Simulation summary

When the (010) face of yttrium monocarbide (YC) [C2/m] (film 8.7 angstroms in thickness) is calculated with GGA-PBEsol, the near-Fermi-level density of states (DOS, window half-width ≈ 0.2 eV) is 0.773 states/eV per atom.
We ran r²SCAN on the (110) face of YScInAl [F4̄3m] (film 10.0 angstroms in thickness) and found that its near-Fermi-level density of states (DOS, window half-width ≈ 0.2 eV) is 0.595 states/eV per atom.
We ran HSEsol on a (100) slab of Fe₂Co₃Ni₂ (thickness ≈ 8 Å, indices referred to the ordered cell, Cu substituted for the outermost Fe) and found that its near-Fermi-level density of states (DOS, window half-width ≈ 0.2 eV) is 0.389 states/eV per atom, its spin polarization near E_F is -38.17 % and its highest spin magnetic moment among all atomic sites is 3.171 μB.
When the (001) face of Zr₂RhAu₆ [C2/m] (film 6.2 angstroms in thickness) is calculated with vdW-DF2 (remark: doubtful), the near-Fermi-level density of states (DOS, window half-width ≈ 0.2 eV) is 0.764 states/eV per atom.
When a (100) film of Ta4Cr (about 7 Å thick ({210} on the underlying cubic axes)) is calculated with WC, the near-Fermi-level density of states (DOS, window half-width ≈ 0.2 eV) is 1.166 states/eV per atom.
We ran HISS on MoRu₄Al₃ [I4/mmm] and found that its near-Fermi-level density of states (DOS, window half-width ≈ 0.2 eV) is 0.225 states/eV per atom.
When the (100) surface of In5PAs4 [I4/mmm] (4.0 Å film) is calculated with WC, the near-Fermi-level density of states (DOS, window half-width ≈ 0.2 eV) is 0.314 states/eV per atom.
When the (100) face of Pd₃Ag₄ [Immm] (film 7.0 angstroms in thickness) is calculated with r²SCAN, the near-Fermi-level density of states (DOS, window half-width ≈ 0.2 eV) is 0.385 states/eV per atom.